DFT-PBEsol gives a sheet of ZrSe2 (on the lattice of PtSe2) an electron affinity of 5.23 eV.

DFT-PBEsol gives Sn2Ge2Se3Te (space group P4/mmm, no. 123) a volume per atom of 25.3 Å3/atom.